amorphous InGaZnO4 generated with a cooling rate of 270 K/ps, O atom (neighbours Zn at 1.86 Å (which has 4 O), In at 2.08 Å (6 O), In at 2.08 Å (6 O)), non-defective cell, melt-quench realization 2, spectrum broadened by 1 eV, photon energies calibrated using the experimental ZnO peak; r2SCAN with a full core hole (remark: such values missed their lab check; a learned potential made the glass); O K-edge absorption onset at a cross section of 0.25 Mb: 531.59 eV; spectral centroid Ec of the oxygen K-edge absorption in the range 528 to 548 eV: 538.48 eV; O K-edge XAS peak position (1st of 2 peaks): 533.3 eV; O K-edge NEXAFS peak energy (2nd peak out of 2): 536.4 eV